Within r2SCAN, K2NpP2O8 (P-3) is found to have a magnetic moment per atom of 0.00 Bohr magnetons per atom.
Within r2SCAN, PtGd2 (Pnma) is found to have a magnetic moment per atom of 5.08 Bohr magnetons per atom.
CuCe2TlS4 (Cmcm) was studied in r2SCAN, where its magnetic moment per atom equals 0.00 Bohr magnetons per atom.
In2Cu2PdFeZr2 (P-4m2) was studied in r2SCAN, where its magnetic moment per atom equals 0.00 Bohr magnetons per atom.
TiMnCaSrO6 (P4mm) was studied in r²SCAN+U, where its magnetic moment per atom equals 0.00 Bohr magnetons per atom.
PdAc2LiO6 (P2_1/c) was studied in r2SCAN, where its magnetic moment per atom equals 0.10 Bohr magnetons per atom.
CuGd2KS4 (Cmcm) was studied in r2SCAN, where its magnetic moment per atom equals 0.00 Bohr magnetons per atom.
Within r2SCAN, CuRh2Ni5 (I4/mmm) is found to have a magnetic moment per atom of 0.68 Bohr magnetons per atom.